1. TMCS on bare Mo(110), associative (non-dissociative) adsorption at 0.89 nm⁻²: r2SCAN+rVV10 (remark: at best metastable, as a reacted form is lower in r2SCAN+rVV10) shortest bond from adsorbate Cl to surface Mo 2.65 Å, largest change in Si-Cl bond length on adsorption 0.063 Å
2. SiBr2Cl adsorbate on Mo5Si3(110), Si-terminated: rev-vdW-DF2 shortest bond from adsorbate Cl to surface Mo 2.63 Å, shortest bond from adsorbate Si to surface Mo 2.47 Å, Cl-Si bond length within the adsorbate 2.18 Å, Si-Br bond length within the adsorbate 2.28 Å
3. clean β-Mo2N(001) with an adsorbed Cl atom, 0.69 adsorbates per nm²: RPBE (remark: the surface is metastable, as it has a lower form; a bond of the surface opens) shortest bond from adsorbate Cl to surface Mo 2.59 Å
4. SiHCl3–MoSi2(110) adsorption system (tetragonal substrate, molybdenum/silicon surface termination): rev-vdW-DF2 shortest bond from adsorbate Cl to surface Mo 2.58 Å, shortest bond from adsorbate Si to surface Mo 2.46 Å, shortest bond from adsorbate H to surface Mo 1.79 Å, longest Cl-Si bond length within the adsorbate 2.40 Å, Si-H bond length within the adsorbate 1.83 Å
5. atomic Cl adsorbed on a free monolayer of MoS2, with one top S in 16 missing, coverage 0.72 per nm²: r2SCAN+rVV10 shortest bond from adsorbate Cl to surface Mo 2.49 Å